Calculated properties

ωB97M-V//ωB97X-D3(BJ) run on the gas-phase dissociative electron attachment e⁻ + Sb(SMe)3 → Sb(SMe)2⁻ + SMe (remark: not checked against measurements) finished: 0 K thermochemical limit for the reaction = 0.61 eV
LAK on r²SCAN geometries run on glassy In₂O₃, O atom (bonded to 4 In; 2.77 Å from the defect) at interstitial H (charge +1; as a hydroxyl; nearest metals In at 2.5 Å, In at 2.6 Å, In at 2.6 Å, In at 3.0 Å and In at 3.4 Å) (remark: such values missed their lab check; a learned potential made the glass) finished: C_Q (e²qQ/h) of ¹⁷O = 4.02 MHz
r²SCAN run on polar orthorhombic (Pca21) HfO2 with Al on 3.12% of the cation sites and P on 3.12% of the cation sites, stress-free, one quasi-random Hf30AlPO64 cell (remark: not checked against measurements; a more distorted form of the stress-free polar phase is lower) finished: a = 5.265 Å, unit-cell edge b = 5.023 Å, cell length c = 5.056 Å
G0W0@ωB97X-D3(BJ)//ωB97X-D3(BJ) run on gaseous SiMe2(NHSiMe3), name: dimethyl(trimethylsilylamido)silicon (remark: not checked against measurements) finished: IE of occupied level 1, numbered from the top with degenerate levels merged = 7.0 eV, IE of occupied level 2, numbered from the top with degenerate levels merged = 9.6 eV, IE of occupied level 3, numbered from the top with degenerate levels merged = 10.0 eV, IE of occupied level 4, numbered from the top with degenerate levels merged = 10.8 eV, IE of occupied level 5, numbered from the top with degenerate levels merged = 11.0 eV, IE of occupied level 6, numbered from the top with degenerate levels merged = 11.3 eV
r²SCAN+rVV10 run on single Mn adatom on β-Si3N4(10-10) with 4.5 NH2 and 4.5 NH per nm², unreacted with the surface (remark: this method missed its lab check) finished: binding energy relative to the free atom (positive = bound) = 0.66 eV
PBEsol on r²SCAN geometries run on Ni₂Si in Pnma, no. 62, Sn(Ni) defect, the lowest of the inequivalent sites (remark: not checked against measurements) finished: solution energy of Sn relative to bulk Sn and bulk Ni = 3.48 eV
optB88-vdW//rev-vdW-DF2 run on reaction 2 MoOCl4(g) + 9/4 (CH3)3CNH2(g) → Mo2N(s) + CH3C(CH2)CH3(g) + 5/4 CH3C(CH2)NH2(g) + 3/4 CO2(g) + 1/2 CO(g) + 8 HCl(g) (remark: this method missed its lab check, putting depositions too far uphill) finished: reaction energy from total electronic energies = 6.11 eV, free energy of reaction, ΔGr, at 200 °C and a partial pressure of 1 bar for each gas = 0.28 eV, free energy of reaction, ΔGr, at 300 °C and a partial pressure of 1 bar for each gas = -0.75 eV, free energy of reaction, ΔGr, at 400 °C and a partial pressure of 1 bar for each gas = -1.77 eV
HISS run on alpha-Al₂O₃ in R3̄c, no. 167, Mo(Al) defect, net spin 3 μB at charge 0 and 2 μB at charge -1 (remark: a lower electronic state was found; such values missed their lab check) finished: luminescence band width at 0 K for capture of an electron by the defect with charge 0 = 0.72 eV, PL FWHM (0 K, hole capture, initial charge -1) = 0.77 eV
HSE run on H at an interstitial site in amorphous In-W oxide (In:W = 5:1 at. ratio) (remark: a learned potential made the glass; not checked against measurements) finished: site-to-site standard deviation of the minimum single-hop proton migration barrier to another O, q = +1 = 0.35 eV
r²SCAN run on amorphous In-Ga-Zn oxide (In:Ga:Zn = 5:1:3), O vacancy holding two H (charge +2) (remark: not checked against measurements; a learned potential made the glass; with the core hole its sign may differ; some sites include a lasting rearrangement of the glass) finished: 1σ of ΔEB(O 1s, initial state) over 6 sites, each averaged over O within 4 Å of the defect except hydroxyl O, referenced to those atoms without the defect = 0.06 eV
HSE run on wurtzite AlN, Ca(Al)-O(N) associate, charge +1, spin 1/2, about C1 symmetry, nucleus: N with 3 Al at 1.90 to 1.94 Å and 1 Ca at 2.22 Å, with the most spin finished: p-orbital spin population in the atom's PAW sphere = 0.495 electrons
r²SCAN with a full core hole run on amorphous In-Ga-Zn-O (In:Ga:Zn = 3:2:1), O atom (neighbours Ga at 1.82 Å (which has 4 O), In at 2.09 Å (6 O), In at 2.14 Å (6 O)), defect-free, quenched sample 4, 1 eV broadening, energy scale calibrated to ZnO's measured peak (remark: not checked against measurements; a learned potential made the glass) finished: O K-edge absorption intensity at the top of peak 1 of 2 (as a cross section) = 0.82 Mb, O K-edge XAS intensity at the top of peak 2 of 2 (as a cross section) = 0.97 Mb
LAK on r²SCAN geometries run on amorphous Ga2O3, O atom (bonded to 3 Ga; 3.15 Å from the defect) at interstitial H (charge +1; as a hydroxyl; nearest metals Ga at 2.4 Å, Ga at 2.5 Å, Ga at 3.0 Å, Ga at 3.1 Å and Ga at 3.2 Å) (remark: such values missed their lab check; a learned potential made the glass) finished: C_Q (e²qQ/h) of ¹⁷O = 4.31 MHz
r²SCAN+rVV10 on rescaled rev-vdW-DF2 geometries run on subsurface interstitial N in stepped Mo(321), the most weakly bound atom of an adsorbed layer of 5.4 N atoms/nm² (3 per cell), with the others left on the surface, most stable site up to 2.15 Å deep (remark: the same calculation in rev-vdW-DF2 missed its lab check on pure metals) finished: ΔE vs. N(ads) = 1.25 eV
r²SCAN+rVV10//rev-vdW-DF2 run on dissociation of adsorbed CH₃CH₂CH₂ into adsorbed CH₃CH₂CH and H on Rh(100) (remark: the same calculation in rev-vdW-DF2 missed its lab check) finished: activation energy from the adsorbed reactant = 0.24 eV
GGA-PBEsol run on anatase TiO2 with 1 La for Ti and 1 P for Ti in 16 formula units, lowest arrangement found, stress-free, space group P1, the ideal anatase cell's axes a ≤ b, single domain at 0 K and fixed strain (remark: the same calculation in r2SCAN+rVV10 missed its lab check; the cell is polar, so this may be a frozen ferroelectric's response) finished: effective k value along b over ±1 MV/cm = 55.0, electric-field-induced polarisation at 1 MV/cm along the stiffer of +b and −b = 4.45 μC/cm2, energy stored per unit volume in a 1 MV/cm field along the stiffer of the ±b directions = 2.18 J/cm³, induced polarization along b at 1 MV/cm for the field polarity with the larger response = 5.10 μC/cm2, b-axis energy storage density (ESD) at 1 MV/cm in the softer sense = 2.62 J/cm³
B3LYP-D4/C-PCM run on hydrolysis of the Ge–Si bond in the SiGe cluster model Ge(SiH₃)(OH)₂-SiH₃ by H2O in aqueous solution, 1 further explicit water, in pure water, direct path with no adduct (remark: this method missed its lab check; ωB97M-V's barriers for Ge and SiGe are far above those from measured etch rates) finished: Gibbs free energy rise ΔG (25 °C, between the two barrier-defining points of ωB97M-V) = 181.0 kJ mol⁻¹
r²SCAN+rVV10//rev-vdW-DF2 run on the reaction ScCp2Cl* + SiH3* → ScCp2* + SiH3Cl* on Sc/Si-terminated ScSi(010) (axes c < a < b) (remark: the same calculation in rev-vdW-DF2 missed its lab check) finished: activation energy relative to the separately adsorbed reactants = 1.71 eV
r²SCAN molecular dynamics run on GaN in P6₃mc, no. 186, N PKA, wurtzite structure, bonded to 4 Ga, 192-atom cell at 0 K, kicked along [-0.79 -0.21 1 -0.34], 40° from pointing at a bonded neighbour, on a line that passes 1.2 Å from the Ga atom 1.5 Å ahead (remark: not checked against measurements) finished: excess energy of the relaxed damaged cell over the undamaged cell following a recoil of 42.8 eV = 8.05 eV
r²SCAN+rVV10 run on Li and Si co-doped wurtzite AlN (12.5% and 25% of cation sites, respectively), stress-free, one quasi-random Al30Si12Li6N48 cell, uniform polarization reversal through the layered hexagonal structure finished: transition-state volume per cation = 18.91 Å³, c/a (TS) = 1.252, calculated energy band gap (at the transition state) = 2.92 eV
HSE06 ΔSCF on r²SCAN+rVV10 geometries run on fluorine-terminated m-HfO₂(001) with a bridging F density of 7.6 nm⁻², C atom (bonded to 3 H and N; one of 2 alike) of intact adsorbed HNMe2, coverage 0.95 per nm² (remark: not checked against measurements; one of several forms of this termination; the surface is metastable, as it has a lower form) finished: C 1s CLS referenced to C bonded to 3 H and N in free HNMe2 molecule = 0.10 eV
r²SCAN run on Ca-Nb co-doped Pbcn HfO₂ (6.25 cat.% Ca, 12.5 cat.% Nb), stress-free, one quasi-random Hf26Nb4Ca2O64 cell (remark: not checked against measurements) finished: energy above the polar orthorhombic phase (Pca2_1) = 10.2 meV per formula unit
r²SCAN run on amorphous In-Ga-Zn-O (In:Ga:Zn = 10:1:1), In atom (bonded to 6 O; 3.62 Å from the defect) at interstitial H (charge +1; as a hydroxyl; nearest metals In at 2.7 Å, In at 2.7 Å, In at 2.7 Å, In at 3.2 Å and In at 3.2 Å) (remark: not checked against measurements; a learned potential made the glass; the structure isn't a minimum in HSE06; without the cell's charged background, about 0.2 eV higher per unit of positive charge; with the core hole its sign may differ) finished: In 1s XPS binding energy shift (initial-state approximation) referenced to the mean of all In sites in the defect-free film = -0.12 eV, initial-state chemical shift of the In 1s XPS binding energy from the same atom's defect-free value = -0.03 eV
HSE run on HfO₄Si in I4₁/amd, no. 141, Ni(Hf) defect, charge 0, spin 1, about C1 symmetry, nucleus: O with 1 Si at 1.62 Å, 1 Ni at 2.12 Å and 1 Hf at 2.17 Å, 2.12 Å from the atom with the most spin finished: p-orbital spin population in the atom's PAW sphere = 0.023 electrons
PBE0-D3(BJ) on r²SCAN+rVV10 geometries run on ZrO₂ with an amorphous structure, reaction Zr-O + CH3OH → Zr-OCH3 + H-O of one molecule with one Zr-O bond, at one 2.01 Å bond picked for a low transition state, with the attacked Zr bonded to 7 O, and the leaving O to 2 Zr at an angle of 150° to the bond (remark: a learned potential made the glass) finished: calculated band gap at Γ of the host cell before the molecule is added = 6.01 eV
r²SCAN run on amorphous In-Ga-Zn oxide (In:Ga:Zn = 3:1:1), O atom (bonded to 1 In, 2 Ga and 1 Zn; 3.35 Å from the defect) at an O vacancy (charge +2; the missing O was bonded to 1 In, 1 Ga and 1 Zn; nearest metals In at 2.1 Å, Ga at 2.1 Å, Zn at 2.4 Å, In at 3.2 Å and Ga at 3.3 Å) (remark: not checked against measurements; a learned potential made the glass; without the cell's charged background, about 0.2 eV higher per unit of positive charge; with the core hole its sign may differ) finished: O 1s XPS binding energy shift (initial-state approximation) referenced to the mean of all O sites in the defect-free film = 0.59 eV, initial-state chemical shift of the O 1s XPS binding energy from the same atom's defect-free value = 0.18 eV
r²SCAN run on hexagonal La2O3 in P-3m1, Ge on La's site next to N on O's site, charge 0, at a 4-fold site of O, C1 but nearly Cs symmetry, local vibrational mode: the 2nd highest of 2 found about its light atoms, mostly of atoms other than the defect's N (remark: its lab check passed, but had no case like this; may lie within the host's longitudinal optical band) finished: harmonic vibrational wavenumber = 570 cm^-1
r²SCAN+rVV10 with HSE06 band edges run on MgSe₂Zn in P4̄m2, no. 115, Sb(Se) defect, an ordered alloy, in the growth that favours it most, with chemical potentials relative to the elements of 0 eV for Sb and -1.54 eV for Se (remark: an unsure finite-size correction; not checked against measurements) finished: E_f(q = +3, EF = E_VBM) = 0.41 eV
LDA on r²SCAN+rVV10 geometries run on (0001)-oriented wurtzite Al₀.₆₇Sc₀.₃₃N between short-circuited titanium-terminated TiN(111) electrodes, 8 cation planes thick, ordered alloy with zigzag chains of the rarer cation, rock-salt TiN strained to fit the film, abrupt single-domain model, with Al in place of all the outermost cations at its top interface (remark: not checked against measurements; the electrode is strained by up to 5.6%; such voltages were far off in lab checks, mostly with the wrong sign) finished: built-in voltage Vbi (top minus bottom electron barrier, D = 0) = -0.04 V
RPBE//rev-vdW-DF2 run on the reaction Mo(C6H6)2(g) + 3 SiH2Cl2(g) → MoSi2(s) + 2 C6H6(g) + SiCl2(g) + H2(g) + 4 HCl(g) (remark: this method missed its lab check, putting depositions too far uphill) finished: reaction energy from total electronic energies = 0.96 eV, free energy of reaction, ΔGr, at 200 °C and a partial pressure of 1 bar for each gas = -1.66 eV, free energy of reaction, ΔGr, at 300 °C and a partial pressure of 1 bar for each gas = -2.18 eV, free energy of reaction, ΔGr, at 400 °C and a partial pressure of 1 bar for each gas = -2.69 eV
rev-vdW-DF2 run on surface step H₂* → 2 H* over mixed Al/Ir-terminated IrAl(110) carrying 8.8 Cl per nm², 1.02 nm² cell (remark: this method missed its lab check on clean surfaces' barriers; the surface itself rearranges; the barrier may be too low, as DFT didn't follow the whole path) finished: activation barrier for the back reaction starting from separately adsorbed products = 1.82 eV
HSE06-D3(BJ)//r²SCAN+rVV10 run on otherwise clean Ge(111)2×2 with adatoms, reaction H* + H* → H2(g) (recombinative desorption) at an adatom and the nearest rest atom (Ge-H and Sn-H), 1.66 nm² cell (remark: not checked against measurements) finished: reaction energy including product desorption = 0.25 eV, reaction energy with products still adsorbed = 0.20 eV, energy needed to release the adsorbed product into the gas phase = 0.05 eV